* breakup of the free negative ion SnFCl⁻ into SnF and Cl⁻ fragments: ωB97M-V//ωB97X-D3(BJ) (remark: not checked against measurements) dissociation energy at 0 K 1.79 eV
* gas-phase dissociation GaEtCl2⁻ → GaEtCl + Cl⁻: ωB97M-V//ωB97X-D3(BJ) (remark: not checked against measurements) dissociation energy at 0 K 1.93 eV
* the gas-phase dissociation AlBr3(C2H4)⁻ → AlBr3⁻ + C2H4: ωB97M-V//ωB97X-D3(BJ) (remark: not checked against measurements) dissociation energy at 0 K 1.04 eV
* the gas-phase dissociation Ge(SH)4⁺ → Ge(SH)3⁺ + SH: ωB97M-V//ωB97X-D3(BJ) (remark: not checked against measurements) dissociation energy at 0 K 1.03 eV
* the gas-phase dissociation BH2I⁻ → BHI + H⁻: ωB97M-V//ωB97X-D3(BJ) (remark: not checked against measurements) dissociation energy at 0 K 4.21 eV
* loss of a neutral O atom from gaseous GeO⁻ to give Ge⁻: ωB97M-V//ωB97X-D3(BJ) (remark: not checked against measurements) dissociation energy at 0 K 5.68 eV
* the gas-phase dissociation HfCp(OMe)⁺ → HfCp⁺ + OCH3: ωB97M-V//ωB97X-D3(BJ) (remark: not checked against measurements; a ground state's spin is unsure; spin-contaminated) dissociation energy at 0 K 5.26 eV
* gas-phase dissociation Ir(hfac)(cod)⁻ → Ir(cod)⁻ + hfac, cod: 1,5-cyclooctadiene, hfac: hexafluoroacetylacetonato: ωB97M-V//ωB97X-D3(BJ) (remark: not checked against measurements) dissociation energy at 0 K 6.81 eV
* gas-phase dissociation Si(OH)(OtBu)⁺ → Si(OH) + OtBu⁺ (rearranged): ωB97M-V//ωB97X-D3(BJ) (remark: not checked against measurements) dissociation energy at 0 K 2.27 eV
* dissociation of MgCl(NCO)⁺ into MgCl and NCO⁺ in the gas phase: ωB97M-V//ωB97X-D3(BJ) (remark: not checked against measurements) dissociation energy at 0 K 5.89 eV
* gas-phase dissociation Hhfac⁻ → hfac⁻ + H, parent molecule: hexafluoroacetylacetone (enol), hfac: the neutral radical of the hexafluoroacetylacetonato ligand: ωB97M-V//ωB97X-D3(BJ) (remark: not checked against measurements) dissociation energy at 0 K 1.84 eV
* gas-phase dissociation Hf(NMe2)2(OiPr)⁻ → Hf(NMe2)2⁻ + OiPr: ωB97M-V//ωB97X-D3(BJ) (remark: not checked against measurements) dissociation energy at 0 K 5.23 eV